Simulation summary

Q: What does harmonic transition-state theory on RPBE//rev-vdW-DF2 give for the reaction AlH(CH3)2* → AlH(CH3)* + CH3* on the Al/Rh termination of RhAl(110) precovered by Cl at 5.9 per nm² (in-plane cell area 1.01 nm²) (remark: the layer rearranges into a higher form than its reference, and a lower one may exist; no saddle, and the path may rise further)?
A: The lg(k_rev/s⁻¹) at 300 °C, site-normalised, unit coverages is 7.6 and the log10 γ (reaction probability per gas-phase collision with the surface, no blocking by the layer, 300 °C) is -1.9.

Q: What does binary-encounter-Bethe (BEB) theory on G0W0 levels//ωB97X-D3(BJ) give for gaseous SeH(NHtBu) (name: (tert-butylamido)hydridoselenium) (remark: not checked against measurements)?
A: The electron-impact total ionization cross section (TICS) at 10 eV is 0.332 Å², the electron-impact total ionization cross section (TICS) at 12 eV is 1.11 Å², the electron-impact total ionization cross section (TICS) at 15 eV is 3.18 Å², the electron-impact total ionization cross section (TICS) at 20 eV is 7.52 Å², the electron-impact total ionization cross section (TICS) at 30 eV is 13.6 Å² and the electron-impact total ionization cross section (TICS) at 50 eV is 18.3 Å².